Relaxed structures from a DFT study of Ni(CO)4 adsorbed on Si-terminated NiSi2(111) precovered with 5.2 H per nm²

They can include metastable forms and reference structures, such as a clean host or a free molecule. Learned potentials proposed many of the starting structures, and made any amorphous part.

A slab (C4H6Ni37O4Si72), relaxed in rev-vdW-DF2 with the first 54 atoms held:
123
Lattice="11.5344 0 0 -5.7672 9.9891 0 0 0 30" pbc="T T F"
Si 0 2.22 6
Si 3.845 2.22 6
Si 7.69 2.22 6
Si -1.922 5.55 6
Si 1.922 5.55 6
Si 5.767 5.55 6
Si -3.845 8.879 6
Si 0 8.879 6
Si 3.845 8.879 6
Ni 1.922 1.11 6.785
Ni 5.767 1.11 6.785
Ni 9.612 1.11 6.785
Ni 0 4.44 6.785
Ni 3.845 4.44 6.785
Ni 7.69 4.44 6.785
Ni -1.922 7.769 6.785
Ni 1.922 7.769 6.785
Ni 5.767 7.769 6.785
Si 0 0 7.57
Si 3.845 0 7.57
Si 7.69 0 7.57
Si -1.922 3.33 7.57
Si 1.922 3.33 7.57
Si 5.767 3.33 7.57
Si -3.845 6.659 7.57
Si 0 6.659 7.57
Si 3.845 6.659 7.57
Si 1.922 1.11 9.139
Si 5.767 1.11 9.139
Si 9.612 1.11 9.139
Si 0 4.44 9.139
Si 3.845 4.44 9.139
Si 7.69 4.44 9.139
Si -1.922 7.769 9.139
Si 1.922 7.769 9.139
Si 5.767 7.769 9.139
Ni 0 0 9.924
Ni 3.845 0 9.924
Ni 7.69 0 9.924
Ni -1.922 3.33 9.924
Ni 1.922 3.33 9.924
Ni 5.767 3.33 9.924
Ni -3.845 6.659 9.924
Ni 0 6.659 9.924
Ni 3.845 6.659 9.924
Si 0 2.22 10.709
Si 3.845 2.22 10.709
Si 7.69 2.22 10.709
Si -1.922 5.55 10.709
Si 1.922 5.55 10.709
Si 5.767 5.55 10.709
Si -3.845 8.879 10.709
Si 0 8.879 10.709
Si 3.845 8.879 10.709
Si -1.897 3.311 12.277
Si 1.95 3.319 12.286
Si 5.791 3.319 12.27
Si -3.794 6.641 12.281
Si 0.035 6.638 12.293
Si 3.884 6.646 12.297
Si -5.731 9.987 12.291
Si -1.894 9.973 12.279
Si 1.948 9.968 12.29
Ni 3.872 2.206 13.025
Ni 7.705 2.206 13.018
Ni 5.825 5.534 13.031
Ni -3.811 8.866 13.021
Ni 0.03 2.227 13.07
Ni -1.871 5.51 13.07
Ni 1.959 5.522 13.066
Ni 0.016 8.866 13.064
Ni 3.893 8.879 13.061
Si 1.964 1.09 13.782
Si 5.786 1.098 13.819
Si 9.633 1.109 13.797
Si 3.901 4.424 13.808
Si 7.73 4.413 13.834
Si -1.905 7.745 13.82
Si 5.814 7.748 13.822
Si 1.959 7.757 13.753
Si 0.055 4.428 13.905
Si 3.879 2.185 15.449
Si 7.669 2.161 15.392
Si 5.849 5.519 15.422
Si -3.784 8.86 15.45
Si 0.039 2.202 15.478
Si -1.855 5.496 15.461
Si 2.012 5.516 15.527
Si 0.027 8.86 15.508
Si 3.917 8.856 15.522
Ni 1.953 1.086 16.025
Ni 1.978 7.752 15.984
Ni 5.78 1.094 16.092
Ni 9.633 1.105 16.058
Ni 3.955 4.406 16.06
Ni 7.762 4.387 16.132
Ni -1.895 7.704 16.083
Ni 5.847 7.728 16.086
Ni 0.105 4.42 16.274
Si 9.575 3.219 16.889
Si 2.08 3.268 16.931
Si 5.841 3.309 16.933
Si -3.82 6.616 16.914
Si 3.905 6.638 16.881
Si 0.085 6.709 16.907
Si 1.951 9.945 16.884
Si -5.717 9.963 16.905
Si -1.899 9.954 16.917
C -0.619 3.998 18.049
H 11.496 0.047 18.406
H 2.144 3.229 18.431
H 3.754 6.728 18.373
H 0.14 6.812 18.403
H 1.971 9.828 18.381
H -1.946 9.927 18.422
Ni 7.205 4.386 18.738
O -0.376 4.159 19.197
C -3.284 5.712 19.43
C 7.908 2.878 19.453
C 5.577 4.641 19.471
O 8.301 1.996 20.073
O 4.609 4.704 20.085
O -2.68 6.433 20.092

A slab (C4H6Ni37O4Si72), relaxed in rev-vdW-DF2 with the first 54 atoms held:
123
Lattice="11.5344 0 0 -5.7672 9.9891 0 0 0 30" pbc="T T F"
Si 0 2.22 6
Si 3.845 2.22 6
Si 7.69 2.22 6
Si -1.922 5.55 6
Si 1.922 5.55 6
Si 5.767 5.55 6
Si -3.845 8.879 6
Si 0 8.879 6
Si 3.845 8.879 6
Ni 1.922 1.11 6.785
Ni 5.767 1.11 6.785
Ni 9.612 1.11 6.785
Ni 0 4.44 6.785
Ni 3.845 4.44 6.785
Ni 7.69 4.44 6.785
Ni -1.922 7.769 6.785
Ni 1.922 7.769 6.785
Ni 5.767 7.769 6.785
Si 0 0 7.57
Si 3.845 0 7.57
Si 7.69 0 7.57
Si -1.922 3.33 7.57
Si 1.922 3.33 7.57
Si 5.767 3.33 7.57
Si -3.845 6.659 7.57
Si 0 6.659 7.57
Si 3.845 6.659 7.57
Si 1.922 1.11 9.139
Si 5.767 1.11 9.139
Si 9.612 1.11 9.139
Si 0 4.44 9.139
Si 3.845 4.44 9.139
Si 7.69 4.44 9.139
Si -1.922 7.769 9.139
Si 1.922 7.769 9.139
Si 5.767 7.769 9.139
Ni 0 0 9.924
Ni 3.845 0 9.924
Ni 7.69 0 9.924
Ni -1.922 3.33 9.924
Ni 1.922 3.33 9.924
Ni 5.767 3.33 9.924
Ni -3.845 6.659 9.924
Ni 0 6.659 9.924
Ni 3.845 6.659 9.924
Si 0 2.22 10.709
Si 3.845 2.22 10.709
Si 7.69 2.22 10.709
Si -1.922 5.55 10.709
Si 1.922 5.55 10.709
Si 5.767 5.55 10.709
Si -3.845 8.879 10.709
Si 0 8.879 10.709
Si 3.845 8.879 10.709
Si -1.892 3.312 12.298
Si 1.95 3.31 12.278
Si 5.792 3.31 12.296
Si -3.815 6.647 12.295
Si 0.033 6.641 12.29
Si 3.87 6.643 12.288
Si -5.738 9.976 12.277
Si -1.892 9.972 12.277
Si 1.953 9.971 12.289
Ni 0.037 2.199 13.039
Ni 3.866 2.195 13.038
Ni 1.954 5.529 13.037
Ni -3.813 8.875 13.033
Ni 0.035 8.859 13.033
Ni 3.875 8.861 13.035
Ni 7.719 2.19 13.063
Ni -1.881 5.539 13.064
Ni 5.787 5.537 13.06
Si 5.789 1.086 13.825
Si 9.654 1.088 13.827
Si 0.041 4.413 13.831
Si 3.869 4.411 13.828
Si 7.721 4.421 13.759
Si 1.956 7.749 13.805
Si -1.892 7.764 13.818
Si 5.803 7.762 13.818
Si 1.953 1.093 13.869
Si -3.795 8.867 15.44
Si 0.065 2.182 15.453
Si 3.883 2.182 15.45
Si 7.743 2.176 15.528
Si -1.857 5.525 15.527
Si 1.972 5.52 15.481
Si 5.803 5.527 15.525
Si 0.059 8.846 15.477
Si 3.888 8.85 15.478
Ni 7.739 4.412 15.991
Ni 5.802 1.073 16.084
Ni 9.682 1.076 16.087
Ni 0.066 4.394 16.094
Ni 3.88 4.393 16.091
Ni 1.975 7.735 16.052
Ni -1.877 7.761 16.075
Ni 5.823 7.762 16.076
Ni 1.975 1.079 16.177
Si -1.881 3.305 16.894
Si 1.974 3.312 16.926
Si 5.826 3.302 16.892
Si -3.794 6.627 16.885
Si 0.053 6.636 16.919
Si 3.896 6.633 16.917
Si -5.728 9.948 16.91
Si -1.86 9.949 16.905
Si 1.975 9.949 16.929
H 5.96 3.389 18.388
H 9.499 3.4 18.386
H 7.735 6.486 18.382
H -0.018 6.642 18.42
H 3.949 6.63 18.419
H 1.97 9.976 18.434
O -0.564 1.572 20.029
O 4.293 1.585 20.017
O 1.912 5.843 20.187
C 0.379 2.134 20.362
C 3.347 2.134 20.361
C 1.886 4.727 20.452
Ni 1.863 2.987 20.956
C 1.847 2.938 22.767
O 1.832 2.91 23.912

A slab (C4H6Ni37O4Si72), relaxed in rev-vdW-DF2 with the first 54 atoms held:
123
Lattice="11.5344 0 0 -5.7672 9.9891 0 0 0 30" pbc="T T F"
Si 0 2.22 6
Si 3.845 2.22 6
Si 7.69 2.22 6
Si -1.922 5.55 6
Si 1.922 5.55 6
Si 5.767 5.55 6
Si -3.845 8.879 6
Si 0 8.879 6
Si 3.845 8.879 6
Ni 1.922 1.11 6.785
Ni 5.767 1.11 6.785
Ni 9.612 1.11 6.785
Ni 0 4.44 6.785
Ni 3.845 4.44 6.785
Ni 7.69 4.44 6.785
Ni -1.922 7.769 6.785
Ni 1.922 7.769 6.785
Ni 5.767 7.769 6.785
Si 0 0 7.57
Si 3.845 0 7.57
Si 7.69 0 7.57
Si -1.922 3.33 7.57
Si 1.922 3.33 7.57
Si 5.767 3.33 7.57
Si -3.845 6.659 7.57
Si 0 6.659 7.57
Si 3.845 6.659 7.57
Si 1.922 1.11 9.139
Si 5.767 1.11 9.139
Si 9.612 1.11 9.139
Si 0 4.44 9.139
Si 3.845 4.44 9.139
Si 7.69 4.44 9.139
Si -1.922 7.769 9.139
Si 1.922 7.769 9.139
Si 5.767 7.769 9.139
Ni 0 0 9.924
Ni 3.845 0 9.924
Ni 7.69 0 9.924
Ni -1.922 3.33 9.924
Ni 1.922 3.33 9.924
Ni 5.767 3.33 9.924
Ni -3.845 6.659 9.924
Ni 0 6.659 9.924
Ni 3.845 6.659 9.924
Si 0 2.22 10.709
Si 3.845 2.22 10.709
Si 7.69 2.22 10.709
Si -1.922 5.55 10.709
Si 1.922 5.55 10.709
Si 5.767 5.55 10.709
Si -3.845 8.879 10.709
Si 0 8.879 10.709
Si 3.845 8.879 10.709
Si -1.891 3.313 12.298
Si 1.951 3.31 12.278
Si 5.793 3.31 12.296
Si -3.813 6.648 12.295
Si 0.034 6.642 12.29
Si 3.871 6.644 12.288
Si -5.737 9.976 12.277
Si -1.89 9.973 12.277
Si 1.954 9.971 12.289
Ni 0.038 2.199 13.039
Ni 3.868 2.195 13.037
Ni 1.956 5.53 13.037
Ni -3.811 8.876 13.032
Ni 0.037 8.86 13.033
Ni 3.877 8.861 13.035
Ni 7.72 2.19 13.063
Ni -1.879 5.54 13.064
Ni 5.788 5.538 13.06
Si 5.79 1.087 13.825
Si 9.656 1.088 13.827
Si 0.043 4.413 13.831
Si 3.871 4.412 13.827
Si 7.723 4.422 13.759
Si 1.958 7.749 13.806
Si -1.891 7.765 13.818
Si 5.806 7.763 13.816
Si 1.955 1.094 13.869
Si 3.886 2.183 15.45
Si -3.79 8.869 15.44
Si 0.068 2.183 15.454
Si 7.746 2.177 15.529
Si -1.852 5.526 15.527
Si 1.975 5.521 15.481
Si 5.808 5.528 15.524
Si 0.063 8.847 15.477
Si 3.892 8.85 15.477
Ni 7.744 4.413 15.992
Ni 5.805 1.074 16.085
Ni 9.685 1.076 16.087
Ni 0.07 4.395 16.095
Ni 3.884 4.395 16.091
Ni 1.979 7.735 16.052
Ni -1.873 7.762 16.075
Ni 5.828 7.763 16.074
Ni 1.979 1.081 16.177
Si -1.877 3.305 16.895
Si 1.978 3.314 16.926
Si 5.83 3.304 16.891
Si -3.79 6.628 16.884
Si 0.056 6.636 16.919
Si 3.902 6.635 16.914
Si -5.725 9.948 16.909
Si -1.857 9.95 16.906
Si 1.978 9.95 16.93
H 5.966 3.395 18.386
H 9.506 3.395 18.389
H 7.737 6.488 18.382
H -0.017 6.642 18.42
H 3.967 6.637 18.415
H 1.971 9.977 18.434
O -0.439 1.598 20.035
O 4.406 1.597 20.05
O 1.983 5.875 20.12
C 0.501 2.165 20.367
C 3.464 2.164 20.377
C 1.983 4.763 20.403
Ni 1.981 3.035 20.947
C 1.973 3.053 22.758
O 1.968 3.079 23.904

A slab (C4H6Ni37O4Si72), relaxed in rev-vdW-DF2 with the first 54 atoms held:
123
Lattice="11.5344 0 0 -5.7672 9.9891 0 0 0 30" pbc="T T F"
Si 0 2.22 6
Si 3.845 2.22 6
Si 7.69 2.22 6
Si -1.922 5.55 6
Si 1.922 5.55 6
Si 5.767 5.55 6
Si -3.845 8.879 6
Si 0 8.879 6
Si 3.845 8.879 6
Ni 1.922 1.11 6.785
Ni 5.767 1.11 6.785
Ni 9.612 1.11 6.785
Ni 0 4.44 6.785
Ni 3.845 4.44 6.785
Ni 7.69 4.44 6.785
Ni -1.922 7.769 6.785
Ni 1.922 7.769 6.785
Ni 5.767 7.769 6.785
Si 0 0 7.57
Si 3.845 0 7.57
Si 7.69 0 7.57
Si -1.922 3.33 7.57
Si 1.922 3.33 7.57
Si 5.767 3.33 7.57
Si -3.845 6.659 7.57
Si 0 6.659 7.57
Si 3.845 6.659 7.57
Si 1.922 1.11 9.139
Si 5.767 1.11 9.139
Si 9.612 1.11 9.139
Si 0 4.44 9.139
Si 3.845 4.44 9.139
Si 7.69 4.44 9.139
Si -1.922 7.769 9.139
Si 1.922 7.769 9.139
Si 5.767 7.769 9.139
Ni 0 0 9.924
Ni 3.845 0 9.924
Ni 7.69 0 9.924
Ni -1.922 3.33 9.924
Ni 1.922 3.33 9.924
Ni 5.767 3.33 9.924
Ni -3.845 6.659 9.924
Ni 0 6.659 9.924
Ni 3.845 6.659 9.924
Si 0 2.22 10.709
Si 3.845 2.22 10.709
Si 7.69 2.22 10.709
Si -1.922 5.55 10.709
Si 1.922 5.55 10.709
Si 5.767 5.55 10.709
Si -3.845 8.879 10.709
Si 0 8.879 10.709
Si 3.845 8.879 10.709
Si -1.896 3.309 12.296
Si 1.953 3.312 12.298
Si 5.796 3.311 12.278
Si -3.817 6.643 12.288
Si 0.031 6.647 12.296
Si 3.878 6.642 12.29
Si -5.735 9.969 12.29
Si -1.892 9.974 12.278
Si 1.954 9.971 12.277
Ni 3.883 2.198 13.036
Ni 7.711 2.194 13.035
Ni 5.8 5.532 13.035
Ni -3.813 8.86 13.036
Ni 0.033 8.873 13.035
Ni 3.881 8.858 13.033
Ni 0.03 2.189 13.064
Ni -1.9 5.536 13.061
Ni 1.964 5.538 13.064
Si 1.967 1.087 13.825
Si 9.633 1.085 13.823
Si 0.033 4.42 13.767
Si 3.887 4.413 13.825
Si 7.715 4.411 13.822
Si 5.802 7.749 13.815
Si -1.885 7.761 13.822
Si 1.954 7.763 13.823
Si 5.8 1.091 13.867
Si 3.913 2.181 15.45
Si 7.73 2.181 15.446
Si 0.053 8.864 15.446
Si 0.056 2.175 15.529
Si -1.88 5.525 15.526
Si 1.99 5.523 15.529
Si 5.819 5.524 15.478
Si -3.796 8.847 15.478
Si 3.905 8.844 15.478
Ni 0.054 4.409 16.001
Ni 1.997 1.073 16.085
Ni 9.647 1.071 16.082
Ni 3.914 4.393 16.085
Ni 7.727 4.394 16.082
Ni 5.823 7.737 16.065
Ni -1.864 7.759 16.082
Ni 1.973 7.758 16.082
Ni 5.823 1.078 16.174
Si -1.866 3.299 16.894
Si 1.973 3.3 16.898
Si 5.822 3.313 16.915
Si -3.79 6.628 16.918
Si 0.055 6.626 16.894
Si 3.901 6.629 16.922
Si -1.88 9.95 16.915
Si -5.713 9.955 16.922
Si 1.987 9.952 16.91
H 0.047 0.044 18.424
H -1.751 3.374 18.392
H 1.844 3.375 18.395
H 0.047 6.489 18.392
H -3.729 6.593 18.42
H 3.83 6.596 18.424
O 5.808 4.944 20.179
O -3.301 9.146 20.18
O 3.375 9.15 20.16
C 5.804 6.035 20.533
C -4.248 8.603 20.534
C 4.318 8.605 20.518
Ni 5.799 7.75 21.118
C 5.783 7.759 22.929
O 5.768 7.766 24.075
